DFT results

| Formula | Symmetry | Theory | Calculated density [g cm⁻³] | Decomposition energy (negative if stable) [meV per atom] | E_coh [eV per atom] | Electronic DOS g(EF) [per eV per atom] |
|---|---|---|---|---|---|---|
| zirconium monogermanide | Cmcm | r2SCAN | 7.25 | 12 | 5.65 | 0.29 |